Calculated properties

Ta3Te2 in I4/mmm, (001)-oriented surface by vdW-DF-cx => surface formation energy 0.26 J/m²
AgBiF4 in P4/mmm by an optimally tuned hybrid (PBE-based, with a spin-orbit correction) => theoretical Eg^dir − Eg (optimally tuned hybrid) 0.06 eV